Compound  Space group  System  Functional  Calculated blueshift of the optical absorption onset from the electronic band gap [eV]  Real refractive index (589 nm)  Birefringence at 589 nm
Li2 Mo1 N4 Sr2  P-1  gap: HSE06, wavelength: 589, thickness: 500  an independent-particle absorption spectrum (PBEsol, shifted to HSE06's gap)  0.13  2.36  0.095